Simulation summary

bond scission of adsorbed CH2NH2 that gives CH2* and NH2* on the Al-terminated (100) surface of NiAl
functional: optB88-vdW//rev-vdW-DF2
remark: not checked against measurements
ΔE of reaction with adsorbates at infinite separation: -1.30 eV